First-principles data

| formula | space group | theory | Debye temperature from elastic constants [K] |
|---|---|---|---|
| Sc2RhPt | P4/mmm | DFT (PBEsol) | 266.0 |
| SbInO3 | Pnma | MACE-MPA-0 (machine-learned potential) | 367.9 |
| hexagonal BeSTe<sub>2</sub>Zn<sub>2</sub> | #186 | DFT (PBEsol) | 281.0 |
| tetragonal TiVW | #107 | DFT (PBEsol) | 273.9 |
| CsSeO4 | P-1 | DFT (PBEsol) | 148.8 |
| orthorhombic AlAsIn<sub>4</sub>Sb<sub>4</sub> | #44 | SevenNet-l3i5 (machine-learned potential) | 173.4 |
| orthorhombic Ge<sub>4</sub>MoSi<sub>4</sub>WZr<sub>2</sub> | #21 | hybrid DFT (HSE06) | 492.4 |
| TaRhNi2 | I-4m2 | DFT (PBEsol) | 398.9 |
| orthorhombic CN<sub>3</sub>Nb<sub>2</sub>Zr<sub>2</sub> | #65 | DFT (PBEsol) | 683.2 |
| monoclinic Au<sub>2</sub>SeTe<sub>2</sub> | #12 | DFT (r2SCAN) | 187.2 |
| monoclinic BrClH<sub>4</sub>O<sub>2</sub>Sr | #8 | DFT (LDA) | 175.0 |
| AlIn2AuO6 | P-1 | hybrid DFT (HSE06) | 458.2 |
| tetragonal C<sub>4</sub>Si<sub>3</sub>Ti | #115 | GFN1-xTB (tight binding) | 754.2 |
| tetragonal ordered Ta<sub>0.5</sub>Nb<sub>0.5</sub>Mo | #123 | DFT (PBEsol) | 360.2 |
| BaSiS3 | C2/m | DFT (PBEsol) | 235.6 |
| La2SbSe | P4/mmm | DFT (LDA) | 256.2 |